Calculated properties

## CdTi(BO₃)₂ [R-3]
r2SCAN with independent particles and HSE06's gap, at 589 nm results
birefringence at 589 nm (if below the direct band gap): 0.106
sub-direct-gap refractive index n(589 nm): 2.02

## MgSnP2 [I-42d]
HSE06 results
κph at 300 K along the most thermally conductive direction, from the BTE at the HSE06 level: 22.45 W m-1 K-1

## Ni₂N [P4/mmm]
r²SCAN results
r2SCAN square-wire resistivity ρ (w = 8 nm, T = 300 K, any SOC correction included): 27.9 uOhm cm
Drude transport lifetime τtr at T = 300 K: 5.78 fs
phonon-limited resistivity at 77 K from the Ziman formula (r2SCAN, including any spin-orbit correction): 4.48 uOhm cm
r2SCAN plasma frequency: 5.00 eV
temperature coefficient of the phonon-limited resistivity at 300 K (r2SCAN, with any spin-orbit correction): 0.402 % per K
r2SCAN electrical resistivity anisotropy ratio (max/min, including any SOC correction): 1.98

## Ag2HgSiSeS3 [Cm], gap: HSE06, wavelength: 589, thickness: 500
an independent-particle absorption spectrum (r2SCAN, shifted to HSE06's gap) results
computed absorption onset relative to the band gap: 0.26 eV
optical constant n at 589 nm: 2.85
double refraction for 589 nm light: 0.150

## Bi₅Ti₂O₁₂ [C2/m], (001) facet
r²SCAN results
E_surf: 0.30 J m-2

## Hf₃C₂O [C2/m]
r2SCAN, from the optical spectrum results
Drude plasma energy ħω_p: 4.60 eV

## Sc₂S₃ [Fddd], gap: G0W0, wavelength: 589, thickness: 500
r2SCAN with independent particles and G0W0's gap, at 589 nm results
sub-direct-gap refractive index n(589 nm): 2.69
birefringence at 589 nm (if below the direct band gap): 0.010

## Nd₂Ho₂Ir₃ [R-3m]
r²SCAN results
shear modulus G: 40 GPa
elastic modulus (E): 105 GPa